First-principles data

When Ni₂FeBe (#123) is calculated with LAK, the magnetic moment is 0.94 μB/atom.
We ran r2SCAN on FeBiLaScO₆ (#146) (+0.75% strain applied along the [0001] axis) (remark: not the ground state) and found that its magnetic moment is 0.50 μB/atom.
We ran WC on Ru₂Gd (#227) (+1.2% biaxial strain parallel to (001)) and found that its magnetic moment is 2.24 μB/atom. When unstrained Ru2Gd (MgZn2 type, P63/mmc) is measured, the saturation moment per atom is 2.1 μB (0 K).
We ran vdW-DF-cx on NbIr₂RuO₈ (#35) and found that its magnetic moment is 0.00 μB/atom.